When electron carriers in Ba<sub>2</sub>ZrSnO<sub>6</sub> (barium zirconium tin oxide) (Fm-3m, #225) is calculated with HSE06 with spin–orbit coupling, the thermopower S with 1e+18 carriers/cm³ at 300 K is -485 uV/K, the thermopower S with 1e+19 carriers/cm³ at 300 K is -290 uV/K, the thermopower S with 1e+20 carriers/cm³ at 300 K is -118 uV/K and the thermopower S with 1e+21 carriers/cm³ at 300 K is -43 uV/K. We ran HSE06 with spin–orbit coupling on electron carriers in Ba<sub>3</sub>B<sub>6</sub>O<sub>11</sub>F<sub>2</sub> (P2<sub>1</sub>, #4) and found that its thermopower S with 1e+21 carriers/cm³ at 300 K is -15 uV/K. We ran r2SCAN with spin–orbit coupling on holes in BaCa2S3 (P-3m1) and found that its thermopower S with 1e+21 carriers/cm³ at 300 K is 63 uV/K. When holes in the valence band of MgNiF<sub>6</sub> (magnesium nickel fluoride) (R-3, #148) is calculated with HSE06 with spin–orbit coupling (remark: The holes are so heavy that they may hop rather than move in bands, which the calculation assumes), the thermopower S with 1e+18 carriers/cm³ at 300 K is 862 uV/K, the thermopower S with 1e+19 carriers/cm³ at 300 K is 663 uV/K, the thermopower S with 1e+20 carriers/cm³ at 300 K is 465 uV/K and the thermopower S with 1e+21 carriers/cm³ at 300 K is 265 uV/K. We ran r2SCAN with spin–orbit coupling on holes in the valence band of Ge<sub>3</sub>As<sub>2</sub>Te<sub>6</sub> (R-3m, #166) (remark: The undoped crystal's own electrons and holes change the coefficient by 10 μV/K or more up to 10¹⁸ per cm³ at 300 K, up to 10¹⁹ at 600 K and up to 10²⁰ at 900 K, and the second set's often at heavier doping and lower temperature too. Those values hang on the gap, and on giving electrons and holes the same relaxation time. r2SCAN usually makes a gap too narrow) and found that its thermopower S with 1e+18 carriers/cm³ at 300 K is 231 uV/K, its thermopower S with 1e+19 carriers/cm³ at 300 K is 253 uV/K, its thermopower S with 1e+20 carriers/cm³ at 300 K is 131 uV/K and its thermopower S with 1e+21 carriers/cm³ at 300 K is 42 uV/K. We ran HSE06 with spin–orbit coupling on electron carriers in half-Heusler IrTiSb and found that its thermopower S with 1e+18 carriers/cm³ at 300 K is -634 uV/K, its thermopower S with 1e+19 carriers/cm³ at 300 K is -437 uV/K, its thermopower S with 1e+20 carriers/cm³ at 300 K is -254 uV/K and its thermopower S with 1e+21 carriers/cm³ at 300 K is -106 uV/K. When electron carriers in Li<sub>3</sub>Zn<sub>2</sub>Sn<sub>4</sub> intermetallic (P6<sub>3</sub>/mmc, #194) is calculated with HSE06 with spin–orbit coupling, the thermopower S with 1e+18 carriers/cm³ at 300 K is 6 uV/K, the thermopower S with 1e+19 carriers/cm³ at 300 K is 6 uV/K and the thermopower S with 1e+20 carriers/cm³ at 300 K is 6 uV/K. When electrons in C4H2KN3O (P21/c) is calculated with HSE06 with spin–orbit coupling (remark: The electrons are so heavy that they may hop rather than move in bands, which the calculation assumes), the thermopower S with 1e+18 carriers/cm³ at 300 K is -725 uV/K, the thermopower S with 1e+19 carriers/cm³ at 300 K is -526 uV/K, the thermopower S with 1e+20 carriers/cm³ at 300 K is -329 uV/K and the thermopower S with 1e+21 carriers/cm³ at 300 K is -138 uV/K. When electron carriers in Pb<sub>2</sub>ZrTiO<sub>6</sub> (lead zirconium titanium oxide) (P4mm, #99) is calculated with HSE06 with spin–orbit coupling, the thermopower S with 1e+18 carriers/cm³ at 300 K is -364 uV/K, the thermopower S with 1e+19 carriers/cm³ at 300 K is -176 uV/K and the thermopower S with 1e+20 carriers/cm³ at 300 K is -51 uV/K. We ran r2SCAN with spin–orbit coupling on electron carriers in TlHgCl<sub>3</sub> (thallium mercury chloride) (Pnma, #62) and found that its thermopower S with 1e+21 carriers/cm³ at 300 K is -27 uV/K. We ran HSE06 with spin–orbit coupling on holes in the valence band of Ca<sub>4</sub>Ni<sub>3</sub>C<sub>5</sub> (calcium nickel carbide) (C2/m, #12) and found that its thermopower S with 1e+18 carriers/cm³ at 300 K is 0 uV/K and its thermopower S with 1e+19 carriers/cm³ at 300 K is 0 uV/K. When electron carriers in TiP<sub>2</sub> (titanium phosphide) (Pnma, #62) is calculated with r2SCAN with spin–orbit coupling (remark: The undoped crystal's own electrons and holes change the coefficient by 10 μV/K or more up to 10²¹ per cm³ at 300 K, up to 10²¹ at 600 K and up to 10²¹ at 900 K, and the second set's often at heavier doping and lower temperature too. Those values hang on the overlap, and on giving electrons and holes the same relaxation time. r2SCAN can close a real gap), the thermopower S with 1e+19 carriers/cm³ at 300 K is -5 uV/K and the thermopower S with 1e+20 carriers/cm³ at 300 K is -7 uV/K. When electron carriers in Bi<sub>2</sub>Ge<sub>3</sub>Se<sub>6</sub> (R3m, #160) is calculated with HSE06 with spin–orbit coupling, the thermopower S with 1e+19 carriers/cm³ at 300 K is -3 uV/K and the thermopower S with 1e+21 carriers/cm³ at 300 K is -7 uV/K. When electron carriers in ZnS (zinc sulfide) (P3m1, #156) is calculated with r2SCAN with spin–orbit coupling, the thermopower S with 1e+18 carriers/cm³ at 300 K is -288 uV/K, the thermopower S with 1e+19 carriers/cm³ at 300 K is -116 uV/K and the thermopower S with 1e+20 carriers/cm³ at 300 K is -31 uV/K. When holes in the valence band of LaNb<sub>3</sub>O<sub>9</sub> (lanthanum niobium oxide) (P2<sub>1</sub>/m, #11) is calculated with HSE06 with spin–orbit coupling (remark: The holes are so heavy that they may hop rather than move in bands, which the calculation assumes), the thermopower S with 1e+21 carriers/cm³ at 300 K is 195 uV/K. We ran HSE06 with spin–orbit coupling on electron carriers in LaTaO<sub>4</sub> (lanthanum tantalum oxide) (I4<sub>1</sub>/a, #88) and found that its thermopower S with 1e+18 carriers/cm³ at 300 K is -728 uV/K, its thermopower S with 1e+19 carriers/cm³ at 300 K is -529 uV/K, its thermopower S with 1e+20 carriers/cm³ at 300 K is -331 uV/K and its thermopower S with 1e+21 carriers/cm³ at 300 K is -138 uV/K.